Computed values

Within GGA-PBE, Ge3C2 (Cm) is found to have a mean Ge NN distance of 2.126 Å.